Simulation summary

Calculations on a surface Si atom (bonded to 2 Si and Ge, and to Cl of the adsorbate; 3.4 Å below the adsorbate-free surface's top heavy atom) beside reacted Cl2 (split into 2 × Cl (on Si)) on (100)-oriented Si0.5Ge0.5 in the 2×1 dimer reconstruction with one chemisorbed Cl at every dimer atom (surface concentration Γ = 0.82 nm⁻²) with HSE06 ΔSCF on r²SCAN+rVV10 geometries (remark: one random arrangement of the alloy; other products may be lower) yield a Si 2p3/2 core-level binding energy (CLBE, from the surface's pre-adsorption vacuum level, aligned to one measured peak) of 106.29 eV and a Si 2p3/2 BE shift from the substrate signal of 0.86 eV.

Calculations on gaseous Mg(NCO)2 (name: bis(isocyanato)magnesium) with binary-encounter-Bethe (BEB) theory on G0W0 levels//ωB97X-D3(BJ) (remark: not checked against measurements) yield a position of the maximum in the electron ionisation cross-section of 85 eV.

Calculations on a freestanding (100)-oriented ZrO2 thin film 6 cation layers thick, cut from the ferroelectric orthorhombic Pca2_1 phase (polarization axis c, 1×2 in-plane supercell, no surface passivation, 2 Zr replaced by Dy plus 1 O vacancy per 51 Å², substitution in the cation layer nearest the surface) with LDA on r²SCAN+rVV10 geometries (remark: the same calculation in r2SCAN+rVV10 missed its lab check; the doped film is only metastable; the doped film is only metastable with the dopants in the middle; includes a rearrangement of a face with the dopants in the middle) yield a Dy segregation energy relative to the film center, negative when favorable of -0.456 eV per Dy.

With TASK, we obtain for the Al_Si–H complex near the Si(001)/SiO2 interface (located in Si, interface 1 at a distance of 3.6 Å) (remark: one site in one model; shallow levels aren't counted) an equilibrium charge state for any Fermi level position in the Si gap of 0.00 e.

With r²SCAN+rVV10, we obtain for the reaction O-SnMe(NMe2)2* + H2O → O-SnMe(NMe2)(OH)* + HNMe2 (co-reactant's ligand exchange; following O-H* + SnMe(NMe2)3 → O-SnMe(NMe2)2* + HNMe2; the grafted Sn is bonded to one O and one OH of the surface) on rutile SnO2(110), hydroxylated with 4.7 terminal OH/nm² and 4.7 bridging OH/nm² (1.29 nm² surface cell) (remark: sensitive to the slab's thickness) a formed Sn-O bond length in the final state (FS) of 1.99 Å and a formed H-O bond length in the final state (FS) of 1.03 Å.

Calculations on an O atom (bonded to 4 In; 2.97 Å from the defect) at an O vacancy holding one H (charge +1; as H on metal; the missing O was bonded to 4 In; nearest metals In at 2.1 Å, In at 2.1 Å, In at 2.5 Å, In at 2.9 Å and Zn at 3.7 Å) in amorphous 10:1:1 indium-gallium-zinc oxide with LAK on r²SCAN geometries (remark: such values missed their lab check; a learned potential made the glass) yield a ¹⁷O quadrupolar coupling constant C_Q of 2.52 MHz.

With B3LYP-D4/C-PCM, we obtain for the Si(OSiH3)(OH)2-OSiH3 cluster (model of SiO2) at the intermediate of its aqueous Si-O bond cleavage by water (1 further explicit water, in pure water, associative path; at this point: adduct) an interatomic distance r(Si-O) for the bond to the departing group of 2.027 Å.

Calculations on the reaction Ga(C2H5)2* + F* + Zn(C2H5)2(g) → Ga(C2H5)3* + ZnF(C2H5)(g) at a top Ga atom (originally bonded to 5 F) on 5-fold site on the GaF3(01-12) surface (2.01 nm² surface cell) with ωB97M-V//r²SCAN+rVV10 (remark: not checked against measurements; a state may be metastable) yield a ligand-uptake reaction energy of 0.53 eV.

With r2SCAN meta-GGA, we obtain for In on Ru's site in amorphous Ru50Zr50 (mean over sites) (remark: not checked against measurements; a learned potential made the glass) a substitution energy relative to bulk In and bulk Ru of 0.21 eV.

With r2SCAN meta-GGA, we obtain for cleavage through a sheet of interstitial H in the (111) plane of Ir (space group No. 225) (H sheet density 15.63 nm⁻² (1 per primitive in-plane cell), no net charge, cleaved between atomic layers 2.22 Å apart, then relaxed with H on the surface) a H Bader charge of -0.03 e, a minimum H-Ir distance of 1.583 Å and a H height above the topmost host atom of 1.58 Å.

Calculations on NiCl2* → NiCl* + Cl* on δ-Ni2Si(100) (axes b < a < c), Ni termination, 22.9 Ni per nm² precoverage (surface cell area 1.05 nm²) with harmonic transition-state theory on r²SCAN+rVV10//rev-vdW-DF2 (remark: the same calculation in rev-vdW-DF2 missed its lab check on clean surfaces' barriers; may include the slab's own magnetism; no saddle was found on the path) yield a base-10 logarithm of the per-site reverse rate constant in s⁻¹ at 300 °C and unit coverages of 12.3 and a log10 γ at 300 °C, γ = reaction probability per gas-surface collision of 0.0.

With r²SCAN+rVV10, we obtain for the band of the Si-O stretch of OH bonded to Si (mixed with the motion of the slab's own bonds; the lower in wavenumber of 2 such; 3 modes per cell) on a-SiO2 (4.1 OH/nm²) (cell area 1.5 nm²) (remark: such values missed their lab check in r2SCAN+rVV10; one small patch, and a learned potential made the glass) an intensity-weighted band centre (harmonic) of 930 cm⁻¹ and a harmonic wavenumber with deuterium substituted for hydrogen of 921 cm⁻¹.

With r2SCAN meta-GGA, we obtain for a Pt_In center in wurtzite InN a distance between Pt and its nearest neighbor N in the +3 charge state of 1.96 Å, a displacement of Pt from the lattice site in charge state +3 of 0.03 Å, a distance between Pt and its nearest neighbor N in the +2 charge state of 2.00 Å and a displacement of Pt from the lattice site in charge state +2 of 0.03 Å.

Calculations on thermal ALD of W on W(110) from WH2Cp2, then H2O2 (doses: 10 Pa for 2 s then 100 Pa for 10 s, with 5 s purges) with a mean-field microkinetic model on rev-vdW-DF2 (worse than guessing on published processes) (remark: this model missed its lab check; the precursor already loosens a ligand as it lands; the model has no sink for the precursor's carbon, so any that stays limits growth; saturation is unsure, as dense layers rebuild the surface; no growth of W, with solid W17O47 favoured; that may be false, as this functional puts deposition too far uphill) yield a net number of W atoms deposited per unit area per cycle at 100 °C of 0.00 atoms/nm² and a net number of W atoms deposited per unit area per cycle at 200 °C of 0.00 atoms/nm².

Calculations on an In atom (bonded to 5 O; 3.64 Å from the defect) at interstitial H (charge -1; as a hydroxyl; nearest metals In at 2.5 Å, In at 2.6 Å, In at 2.7 Å, In at 2.8 Å and In at 2.9 Å) in amorphous In2O3 with r2SCAN meta-GGA (remark: not checked against measurements; a learned potential made the glass; it may ionize in a larger cell; metals trap two of the electrons, and in HSE06 such forms are almost never as stable as charge +1; includes a lasting rearrangement of the glass; without the cell's charged background, about 0.2 eV higher per unit of positive charge; with the core hole its sign may differ) yield an initial-state chemical shift of the In 1s binding energy from its mean in the defect-free film of -0.04 eV and an In 1s binding energy shift in the initial-state approximation, relative to the same atom without the defect of 0.08 eV.

Calculations on cerium substituting for zinc at the 180-degree domain wall on (21-30) in wurtzite ZnO (kinked IDB*, kink spacing 2½ cells, migrating by kink motion, charge state +2, one defect per 89 Å² of wall) with PBEsol on r²SCAN+rVV10 geometries (remark: not checked against measurements) yield a domain-wall motion barrier without the defect, for the same wall area of 0.482 eV.

Calculations on Cl transfer to the surface (SiCl4* → SiCl3* + Cl*) on the Si-terminated (112) slab of tetragonal MoSi2 with a preadsorbed F layer of 14.5 atoms nm⁻² (surface cell area 1.24 nm²) with r²SCAN+rVV10//rev-vdW-DF2 (remark: the same calculation in rev-vdW-DF2 missed its lab check on clean surfaces' barriers; the surface itself rearranges; the layer has a lower arrangement that the search missed; the saddle has no imaginary mode on a rigid slab; may include a further rebuilding of the surface; the saddle is mainly another motion than the bond's breaking) yield an ETS − EIS, with the adsorbed reactant as initial state of 3.41 eV.

Calculations on a Si atom (bonded to 2 O at 1.66 to 1.75 Å, 1 N at 1.72 Å and 1 Si at 2.58 Å; 1.8 Å from the defect's centre; 1.3 Å into the amorphous Si4O5N2 from the interface) at an N vacancy (charge +1; 0.4 Å into the amorphous Si4O5N2 from the interface) in a stack of (001)Si/Si4O5N2 structure with r²SCAN ΔSCF on HSE06 geometries (remark: atoms' shifts narrowly missed their lab check; one small model of the interface; atoms move off their sites; the frozen core made Si's shifts 12% too large in test molecules) yield a ΔEB(Si 2p) relative to the same atom in the defect-free system of 0.49 eV.

Calculations on the transition structure for gas-phase silyl-group transfer between Co(CH2CHCH2)(CO)3 and SiHCl3 to form Co(SiCl3)(CO)3 and CH3CHCH2 (singlet reaction channel) with ωB97X-D3(BJ) yield a forming H–C bond length of 1.63 Å and a MBO(H···C) for the bond being formed of 0.26.

With RPBE+D4, we obtain for diffusion of the interstitial H along the coincidence interface of C54 TiSi2(001) with two sheets of graphene (matched at 1:4 surface cells, rotated by 0.1°, graphene strained by -2.8% and -3.4%, with a the shortest axis and c the longest) (remark: the same calculation in r2SCAN missed its lab check; an idealized interface) a barrier height for diffusive migration along [110] of 0.83 eV, an Ea for in-plane migration perpendicular to [110] of 0.83 eV, a migration barrier along the easiest direction, referenced to bulk of 0.38 eV and a migration barrier in the easiest direction minus the bulk's, plus the segregation energy of -0.24 eV.

Calculations on subsurface interstitial O under the N-terminated ε-TaN(10-11) surface (the most weakly bound atom of an adsorbed layer of 9.5 O atoms/nm² (8 per cell), with the others left on the surface, most stable site up to 2.15 Å deep) with BEEF-vdW on rescaled rev-vdW-DF2 geometries (remark: the same calculation in rev-vdW-DF2 missed its lab check on pure metals; the layer reconstructs the surface, and other reconstructions may be lower; a whole plane shifted sideways, so it may depend on the slab's size; reference state: metastable, as a structure with a displaced host atom lies lower) yield an E_rel with respect to O_ads of 0.39 eV.

Calculations on an F atom (bonded to Si; F-Si 1.64 Å) of intact adsorbed SiF4 on (001)-oriented monoclinic HfO2 after surface hydroxylation (7.6 × 10¹⁴ OH/cm² in bridging sites) (surface concentration Γ = 0.95 nm⁻²) with PBEsol ΔSCF on r²SCAN+rVV10 geometries (remark: not checked against measurements) yield a F 1s core-level shift (CLS) from the line of F bound to Si in gas-phase SiF4 of -3.91 eV.

Calculations on the surface reaction RuHF4(ads) + H(ads) → RuF4(ads) + H2(ads) on Al/Ru-terminated RuAl(110) with r²SCAN+rVV10//rev-vdW-DF2 (remark: this method puts whole depositions too far uphill; the energy of spin polarization is rev-vdW-DF2's; the slab's lower magnetic state isn't used) yield a surface reaction energy ΔE, each adsorbate in its own cell of -0.10 eV.

Calculations on Mg substituting for Al at the Σ5 (310)[001] symmetric tilt grain boundary in θ-CuAl2 (1.1 solute atoms per nm²) with DFT (PBEsol) (remark: not checked against measurements; may include another fault beside the boundary) yield a ΔE_seg, most stable site, referenced to the like site in bulk CuAl2 (negative for binding) of -0.38 eV.